Computed values

r2SCAN ΔSCF on r2SCAN+rVV10 geometries predicts that an O atom (in C5H7O2; bonded to C, and to Al of the surface; accepting an H bond from O; one of 2 alike) of reacted acetylacetone (enol) (split into C5H7O2 (on Al) and H (on O)) on bare α-Al2O3(1-102) (coverage 0.82 per nm²) (remark: other products may be lower) has an O 1s BE (vs. E_vac of the adsorbate-free surface, one-point calibration to experiment) of 536.99 eV, an oxygen 1s core-electron binding energy shift (ΔCEBE) from the same level in the substrate of 0.97 eV, an initial-state contribution to the O 1s core-level shift relative to the substrate peak of 0.76 eV and a final-state term of ΔEB(O 1s) relative to the substrate peak of 0.21 eV.
harmonic transition-state theory on rev-vdW-DF2 gives the elementary step CCHCHCO* + * → CHCHC* + CO* on Ir(100) (remark: this method missed its lab check on barriers) a log10 of the forward rate constant in s⁻¹ at 200 °C of 5.3, a log10 of the forward rate constant in s⁻¹ at 300 °C of 6.8, a log10 of the forward rate constant in s⁻¹ at 400 °C of 7.8 and a log10 of the reverse rate constant in s⁻¹ at 300 °C, per site at unit coverages of -0.6.
optB88-vdW//rev-vdW-DF2 gives MoO₂I₂* dissociation to MoOI₂* + O* on I/Mo(321) with 5.4 I atoms/nm² (1.11 nm² cell) (remark: the same calculation in rev-vdW-DF2 missed its lab check on clean surfaces' barriers; the barrier may be far too high, as the path may not begin at the reactant's lowest pose) an energy of the activated complex relative to the reactant in the gas phase of -3.11 eV and a ΔETS relative to the clean surface (gas-phase reference for both) of 3.63 eV.
r2SCAN+rVV10 predicts that a shorted capacitor of wurtzite Al0.67Sc0.33N (0001) between Ti-ended TiN(111) electrodes (8 cation planes thick, ordered alloy with zigzag chains of the rarer cation, rock-salt TiN strained to fit the film, abrupt single-domain model, polarized from bottom to top, with one added H atom in the layer of cation plane 5 from the bottom, one per 55 Å², neutral cell, planes counted from the interface that the polarization points away from) (remark: not checked against measurements; the electrode is strained by up to 5.6%) has a Fermi-level-referenced band shift from the defect at cation plane 1 of -0.08 eV, a Fermi-level-referenced band shift from the defect at cation plane 2 of -0.32 eV, a Fermi-level-referenced band shift from the defect at cation plane 3 of -0.49 eV, a Fermi-level-referenced band shift from the defect at cation plane 4 of -0.66 eV, a Fermi-level-referenced band shift from the defect at cation plane 5 of -0.94 eV and a Fermi-level-referenced band shift from the defect at cation plane 6 of -0.61 eV.
r2SCAN on r2SCAN+rVV10 geometries gives one Ar atom in non-crystalline GeO₂ (at one cell's bottleneck, in a ring of 8 Ge and 8 O atoms, centred 2.09 Å from the nearest atom of the undisturbed glass, closest contact Ar to O 2.60 Å) (remark: not checked against measurements; a learned potential made the glass) an energy barrier for permeation from the gas phase to the highest saddle point on the most favourable path through the glass of 1.18 eV and a diffusion activation energy ED (maximum along the most favourable pathway through the glass, measured from the most stable site) of 1.26 eV.
HSE06 hybrid DFT gives a Ge dangling bond (backed by two O and one Ge) with added NH2 near the interface of GeO2 on Ge(001) (model 2) (1.2 Å into the amorphous GeO2 from interface 1) (remark: one site in one model; the site was built around H, so may be tight; a lower structure may be missing; its depth differs with its charge; not checked against measurements) a free-radical NH₂ binding energy (positive for binding), total charge 0 unchanged of 3.53 eV, a NH₂ dissociation energy to the free NH₂ radical, Fermi level at the valence-band edge of germanium of 2.91 eV, an E_bind (gas-phase NH₂ radical reference, >0 = bound), EF at midgap of Ge of 3.25 eV and a binding energy of NH₂ relative to the free radical (positive = bound), Fermi energy at the Ge conduction band edge of 3.24 eV.
r2SCAN-D4//ωB97X-D3(BJ) predicts that the gas-phase dissociative electron attachment e⁻ + In(NH2)(NHtBu)2 → In(NHtBu)2⁻ + NH2 (remark: not checked against measurements) has an Eth (thermochemical, 0 K) of 0.87 eV.
HSE06 hybrid DFT gives a S_O center in monoclinic ZrO₂ (charge +1, spin 1/2, on the O site with 3 Zr at a mean 2.09 Å, about C1 symmetry, nucleus: O with 3 Zr at 2.08 to 2.16 Å, 2.6 Å from the atom with the most spin) (remark: this charge is never the stable one) a principal component of A(¹⁷O) with the smallest absolute value of -1.50 MHz, an intermediate-magnitude principal value of the ¹⁷O hyperfine tensor of -1.72 MHz, an oxygen-17 hyperfine interaction tensor eigenvalue farthest from zero of -14.6 MHz and a core-polarization contribution to the ¹⁷O isotropic hyperfine coupling constant of 3.38 MHz.
r2SCAN molecular dynamics gives a recoiling O atom in Si2N2O (sinoite structure, axes c < b < a, bonded to 2 Si, 200-atom cell at 0 K, kicked about 3° off [100], 18° from pointing at a bonded neighbour, on a line that passes 0.5 Å from the Si atom 1.6 Å ahead) a max. PKA displacement (E_PKA = 11.9 eV) of 1.22 Å, a max. PKA displacement (E_PKA = 14.3 eV) of 1.43 Å, a max. PKA displacement (E_PKA = 17.2 eV) of 1.64 Å, a max. PKA displacement (E_PKA = 20.6 eV) of 1.83 Å, a max. PKA displacement (E_PKA = 24.8 eV) of 1.94 Å and a max. PKA displacement (E_PKA = 29.7 eV) of 2.52 Å.
binary-encounter-Bethe (BEB) theory on Hartree-Fock orbitals with an ωB97M-V threshold gives gaseous NbCl5(NMe3) (name: pentachloro(trimethylamine)niobium) (remark: not checked against measurements) a maximum total ionisation cross section by electron impact of 28.4 Å² and an electron energy at which the ionization cross section peaks of 75 eV.
RPBE gives Pd at the coincidence interface of Ru(0001) with bcc Ta(110) (one solute atom per 0.76 nm², matched at 6:5 surface cells, rotated by 19.5°, Ta strained by 0.2% and -1.8%) (remark: the same calculation in r2SCAN missed its lab check; an idealized interface, with no sites tried inside the Ta; the conductor would break within itself first) a Rice-Wang embrittlement energy per solute atom, signed negative for embrittlers and positive for cohesion enhancers, solute ending up on the Ta fracture surface of -1.38 eV.
PBE0-D3(BJ)//ωB97X-D3(BJ) gives the gas-phase dissociative ionization e⁻ + Nb(O)HEt2 → NbHEt2 + O⁺ + 2 e⁻ (remark: not checked against measurements) an Eth (thermochemical, 0 K) of 21.35 eV.
r2SCAN meta-GGA predicts that a Ga atom (bonded to 4 O at 1.83 to 1.90 Å) in a-Ga-Zn-O (cation ratio Ga:Zn = 2:1) (defect-free, quenched sample 3) (remark: such values missed their lab check; a learned potential made the glass) has a ⁷¹Ga NMR quadrupolar coupling parameter C_Q of -12.3 MHz and an EFG tensor asymmetry of 0.39.
PBEsol on r2SCAN+rVV10 geometries gives a substrate-free HfO₂ film with a thickness of 6 cation layers, cut parallel to the (001) plane of the polar Pca21 crystal (polar axis c, 1×2 cell, with 2 × (OH⁻ added on the positive face and H⁺ added on the negative face), doped with 2 Lu for Hf and 1 O vacancy per 52 Å² cell, dopants in the outermost cation layer at the polarization's negative face) (remark: the same calculation in r2SCAN+rVV10 missed its lab check; includes a rearrangement of a face with the dopants in the middle) an E_seg of Lu from mid-film, negative = favorable of -0.127 eV per Lu.
optB88-vdW//rev-vdW-DF2 gives the reaction TaCp2* → Ta(Cp)* + (Cp)* on N-terminated ε-TaN(10-11) (remark: the same calculation in rev-vdW-DF2 missed its lab check; only an estimate, as no saddle converged) an ETS − EIS, with the adsorbed reactant as initial state of 0.97 eV.
PBE0-D3(BJ) on r2SCAN+rVV10 geometries gives the reaction Si-O + HF → Si-F + H-O of one molecule with one Si-O bond in non-crystalline Na₂Si₂O₅ (at one 1.58 Å bond picked for a low product, with the attacked Si bonded to 4 O, and the leaving O to 1 Si and 3 Na at angles of 98°, 104° and 114° to the bond) (remark: the same calculation in r2SCAN+rVV10 missed its lab check on reaction energies; a learned potential made the glass; other bonds change too; the search is unsure in glasses with a metal; the molecule splits at another bond first; the attacked bond doesn't fully break) a product-state energy with the free molecule plus empty glass as the zero of energy (negative = more stable) of -1.34 eV.
B3LYP-D4/C-PCM predicts that the second transition state in the aqueous cleavage of the Ge-O bond of Ge(OGeH3)2(OH)-OGeH3 (a cluster model of GeO2) by acid hydrolysis with H3O⁺ (3 further explicit waters, etchant at 1 mol/L, associative path; at this point: H transfer) has a Ge(central)–O(leaving) bond length of 1.773 Å and an imaginary frequency magnitude of 544 1/cm.
r2SCAN meta-GGA predicts that a Zn atom (bonded to 4 O at 1.96 to 2.12 Å) in amorphous In-Ga-Zn oxide (In:Ga:Zn = 5:1:6) (defect-free, quenched sample 6) (remark: such values missed their lab check; a learned potential made the glass) has a C_Q(⁶⁷Zn) of 17.0 MHz and an EFG tensor asymmetry of 0.21.
r2SCAN + T-matrix and Boltzmann transport gives Pb on Si's site in β-Si3N4 (space group P63/m) (neutral, 1e20 defects/cm³) (remark: this method missed its lab check; this method makes the pure crystal's conductivity far too high) a mean inverse phonon lifetime at 2 THz from the defect mass difference alone of 9.5 ns⁻¹, a mean inverse phonon lifetime at 3 THz from the defect mass difference alone of 140 ns⁻¹, a mean inverse phonon lifetime at 4 THz from the defect mass difference alone of 500 ns⁻¹, a mean inverse phonon lifetime at 6 THz from the defect mass difference alone of 130 ns⁻¹, a mean inverse phonon lifetime at 8 THz from the defect mass difference alone of 82 ns⁻¹ and a mean inverse phonon lifetime at 12 THz from the defect mass difference alone of 71 ns⁻¹.
r2SCAN ΔSCF gives Mg on B's site next to N on B's site in h-BN (space group P63/mmc) (at the measured lattice, charge +1, atom: N with 2 B at 1.37 to 1.39 Å and 1 Mg at 1.88 Å, 1.6 Å from the defect) (remark: such values missed their lab check) a N 1s core-level shift relative to the perfect crystal of -1.82 eV, a N 1s BE shift due to initial-state effects, relative to the perfect lattice of -1.77 eV and a final-state term of the N 1s CLS (referenced to the defect-free bulk) of -0.05 eV.
RPBE//rev-vdW-DF2 predicts that SiH2Cl adsorbed on Si-terminated tetragonal MoSi2(112) precovered with 3.6 (Cp) per nm² (1.65 nm² cell) (remark: the same calculation in rev-vdW-DF2 missed its lab check on clean surfaces; an adsorbed state may be short-lived; the search may have missed a lower arrangement of the layer; the clean surface's cell may differ in width) has an E_ads − E_ads(clean surface), positive if weaker of 1.27 eV.
ωB97X-D3(BJ) gives the gas-phase protonolysis TS for Al(CH₃)₂Cl + PH₃ → Al(CH₃)(PH₂)Cl + CH₄ (singlet path) an imaginary frequency magnitude of 1316 1/cm, an internuclear distance R(Al–H) of the additional bond between the two reactant fragments of 1.71 Å, a Mayer bond order of the additional Al–H bond between the two reactants of 0.25 and a Hirshfeld fragment charge (first reactant) of -0.03 e.
r2SCAN meta-GGA gives Ru (space group Fm-3m, #225) (in uniaxial strain normal to (100), lateral lattice held) (remark: run without spin, though a magnetic state lies lower at the highest stress) an E_strain at tensile strain ε = 1.2% of 2.8 meV/atom, an E_strain at tensile strain ε = 3% of 17.5 meV/atom and an E_strain at tensile strain ε = 6% of 66.8 meV/atom.
LAK on r2SCAN geometries predicts that an In atom (with a share of the trapped electrons; neighbours O at 2.17, 2.22, 2.24, 2.31 and 2.31 Å; nearest metal Ga at 2.66 Å; 3.66 Å from the defect) at interstitial H (charge -1; as a hydroxyl; nearest metals Ga at 2.4 Å, Ga at 2.6 Å, Ga at 2.7 Å, Ga at 2.7 Å and Ga at 2.8 Å) in amorphous In-Ga oxide (In:Ga = 1:5) (remark: such values missed their lab check, which had only other elements; a learned potential made the glass; metals trap two of the electrons, and in HSE06 such forms are almost never as stable as charge +1) has a ¹¹⁵In quadrupolar coupling constant C_Q of -250 MHz and an EFG tensor asymmetry of 0.50.
HSE06 hybrid DFT gives the Ca_Al-Ge_Al complex in wurtzite AlN (charge +1, spin 1/2, about C1 symmetry, nucleus: N with 3 Al at 1.90 to 1.94 Å and 1 Ca at 2.21 Å, with the most spin) a local p-channel spin population (PAW-sphere projection) of 0.499 electrons.
LAK on r2SCAN geometries predicts that an O atom (bonded to 3 In and 1 Zn; 3.72 Å from the defect) at an O vacancy holding one H (charge -1; as H on metal; the missing O was bonded to 1 In and 2 Zn; nearest metals Zn at 1.7 Å, Zn at 1.9 Å, In at 2.3 Å, Ga at 3.3 Å and Ga at 3.7 Å) in amorphous multicomponent oxide with In, Ga and Zn cations in a mole ratio of 1:2:1 (remark: such values missed their lab check; a learned potential made the glass; metals trap two of the electrons, and in HSE06 such forms are almost never as stable as charge +1) has a ¹⁷O QCC (C_Q) of -1.89 MHz.
r2SCAN on HSE06 geometries gives the Ba_Hf-Liᵢ complex in m-HfO₂ (charge 0, spin 1/2, about C1 symmetry, nucleus: O with 3 Hf at 2.04 to 2.12 Å, 2.63 Å from the atom with the most spin) (remark: this charge is never the stable one; in a test radical the isotropic part was over 25% off the all-electron value) a ¹⁷O isotropic hyperfine coupling constant of -8.79 MHz and a uniaxial hyperfine constant b of the oxygen-17 nucleus (A∥ = a + 2b) of -5.58 MHz.
r2SCAN on HSE06 geometries predicts that the V_Ge-Fᵢ complex in diamond-cubic Ge (at the measured lattice, charge -1, spin 1, about Cs symmetry, nucleus: F with 1 Ge at 1.81 Å, part of the defect, 2.73 Å from the atom with the most spin) (remark: the ground state is unsure; probably depends on the cell's size; in a test radical the isotropic part was over 25% off the all-electron value) has a Fermi contact hyperfine constant for ¹⁹F of 77.5 MHz and an anisotropic ¹⁹F hyperfine constant b (A∥ = a + 2b) of -8.62 MHz.
one-shot HSE06 on r2SCAN+rVV10 orbitals and geometries gives a free-standing (0001) film of 7 cation layers cut from wurtzite (P63mc) GaN (2×2 cell, with 3 × (OH⁻ added on the positive face and H⁺ added on the negative face), doped with 1 Sc for Ga per 35 Å² cell, dopants in the middle layers) (remark: not checked against measurements; sensitive to the arrangement of H; the k-mesh can miss a band edge) an ionization potential (IP) on the positive-polarization side of 5.71 eV, an ionization energy (IE) at the face with negative polarization charge of 4.77 eV, a P+ surface electron affinity of 2.60 eV, an electron affinity of the negative polar surface of 1.66 eV and a calculated VBM–CBM gap (counting any surface states) of 3.11 eV.
DFT (PBEsol) predicts that polar orthorhombic (Pca21) HfO₂ with Tb on 12.5% of the cation sites and compensating vacancies on 3.12% of the O sites (stress-free, one quasi-random Hf28Tb4O62 cell, lowest unconstrained path found for polarization reversal in 32 formula units) (remark: not checked against measurements; its saddle is one of uniform reversal) has a ferroelectric switching barrier of 35.6 meV per formula unit.
DD-PBE0 on HSE06 geometries predicts that Zr on Y's site next to interstitial O in cubic Y2O3 (space group Ia-3) (charge 0, spin 1/2, on the Y site with 6 O at a mean 2.28 Å, about C1 symmetry, nucleus: Y with 7 O at 2.23 to 2.52 Å, 2.52 Å from the atom with the most spin) (remark: this charge is never the stable one; the isotropic part lacks core polarization) has an isotropic part of the ⁸⁹Y hyperfine tensor of -0.54 MHz and an A_dip(⁸⁹Y) (A∥ = A_iso + 2A_dip) of -1.43 MHz.
DFT (PBEsol) gives B on Ga's site in alpha-Ga2O3 (space group R-3c) (charge +4, B relaxed off the site) (remark: rough, as an atom is too loosely held to be harmonic) a B–O stretching force constant for the 6th nearest O among the neighbors of B and of its initial site of 1.9 eV/Å².